A tin-for-aluminum substitution (Sn_Al) (next to 3 Ni and 3 Pd) in Al₂Ni₃PdZr₂ (space group P3m1) (1 in 8) was studied in LDA (remark: doubtful: it includes the strain energy of another functional's geometry), where its substitution energy equals 0.45 eV.
Within r2SCAN, the (10-10) surface of Ag₅Al (space group P-62m) (17.1 Å film) is found to have a near-Fermi-level density of states (DOS, window half-width ≈ 0.2 eV) of 0.298 states/eV per atom.
Within HISS, the (010) surface of Ca₆SeTe₅ (space group C2/m) (19.8 Å film) is found to have an ionization energy of 5.08 eV.
Within HSEsol, the (010) surface of Ba₂InPPb (space group P2₁/m) (9.5 Å film) (remark: doubtful: this k-mesh is coarse for a metal) is found to have an EA of 3.11 eV.
The (111) surface of CrIr₃ (space group Pm-3m) (8.7 Å film) was studied in MACE-MPA-0 (machine-learned potential), where its E_surf equals 2.45 J/m^2.
Within PBEsol, a silicon-for-oxygen substitution (Si_O) in rutile vanadium dioxide (25% Si) is found to have a cell parameter a of 5.067 angstrom, a lattice constant c of 2.750 angstrom, an average distance from the dopant site to its 3 nearest neighbors of 2.485 angstrom and an atomic volume change ΔΩ/Ω_0 of 19.94 %.
Within rVV10, a 2D form of HfS₂ (hafnium disulphide) (space group R-3m) (3 layers) is found to have a m_e* of 0.44 m₀.
The (010) surface of As₃Ga₅PSb (space group Cm) (8.1 Å film) was studied in HISS+SOC, where its EA equals 3.82 eV.
The (100) surface of BiHfMg (space group P4/nmm) (4.3 Å film) was studied in PBEsol, where its E_vac − E_F equals 3.93 eV.
A lead-for-calcium substitution (Pb_Ca) in CaCu₃Se₃ (space group R-3) (1 in 4) was studied in r2SCAN, where its substitution energy equals 3.42 eV.
Mo2AsS2 (space group P21/m) was studied in PET-OMAD-S (machine-learned potential), where its cell volume per atom equals 16.6 A^3/atom.
Neutral hydrogen at an interstitial site (Hᵢ) in CuMoZr₂ (space group Fm-3m) (32-atom cell, from the pure elements) was studied in vdW-DF3-opt2 (remark: doubtful: it includes the strain energy of another functional's geometry), where its energy of formation equals -0.28 eV.
Within BEEF-vdW, Pb substituting for Sc in AlB2-type ScB2 (space group P6/mmm) (1 in 8) is found to have a near-Fermi-level density of states (DOS, window half-width ≈ 0.4 eV) of 0.316 states/eV per atom.
A neutral Y vacancy in LaYBiTe (space group R3m) (52-atom cell, from the pure elements) was studied in HSE06 (remark: doubtful: it includes the strain energy of another functional's geometry), where its energy of formation equals 1.80 eV.
A neutral S interstitial in SrLaAgS2Te (space group Cmcm) (36-atom cell, from the pure elements) was studied in PBEsol, where its energy of formation equals 0.25 eV.
Within r2SCAN, a neutral Ca vacancy in Ca3InN3 (space group P63/m) (28-atom cell, from the pure elements) is found to have an energy of formation of 4.64 eV.
The (010) surface of Cs₂PdS₂ (space group Immm) (11.0 Å film) was studied in r2SCAN+SOC, where its EA equals 3.16 eV.
A 2D form of IrNiSe₄ (space group C2/m) (2 layers) was studied in HSE06+D3(BJ), where its computed band gap equals 0.00 eV.
Within r2SCAN, a nitrogen-for-oxygen substitution (N_O) (site 1 of 3) in Al₄CaO₈Sr (space group Imm2) (1 in 24) is found to have a net spin magnetisation per cell of 1 Bohr magnetons and a highest spin magnetic moment among all atomic sites of 0.639 Bohr magnetons.
Within HSE06, the (010) surface of AgCuAu2Sn2 (space group Cmme) (13.3 Å film) (remark: doubtful: it includes the strain energy of another functional's geometry) is found to have an E_surf of 0.74 J/m^2.
An iodine-for-tellurium substitution (I_Te) in Pd₅ScTe (space group P4/mmm) (1 in 4) was studied in optB88-vdW (remark: doubtful: it includes the strain energy of another functional's geometry), where its substitution energy equals 0.82 eV.
A sheet of PoHgSe2 (space group C2/m) (1 layer) was studied in r2SCAN+D3(BJ), where its EA equals 3.77 eV.
Within r2SCAN, CoAg3Ti4 (space group C222) is found to have a near-Fermi-level density of states (DOS, window half-width ≈ 0.4 eV) of 1.149 states/eV per atom.
Hf2Zr2PtAu3 (space group I4mm) was studied in PET-OMat-S (machine-learned potential), where its heat of formation equals -0.64 eV per atom.